Task: estimate the DFT-HSE06 result for near-interface V_Ge in a SiO2/Si0.75Ge0.25(110) stack (Si0.75Ge0.25 strained to the Si lattice) (2.9 Å into the Si0.75Ge0.25 from interface 1, at a site bonded to 1 Ge + 3 Si) (remark: one site in one model; not converged with the cell's size; this method missed its lab check).
Answer: ε_vert(0→-1) − E_VBM(Si0.75Ge0.25) 0.68 eV, relaxation energy after the vertical transition from charge 0 to -1 0.19 eV, ε_vert(-1→0) − E_VBM(Si0.75Ge0.25) 0.34 eV, relaxation energy after the vertical transition from charge -1 to 0 0.15 eV and mass-weighted structural difference between the equilibrium geometries in charge states 0 and -1 2.7 amu^½ Å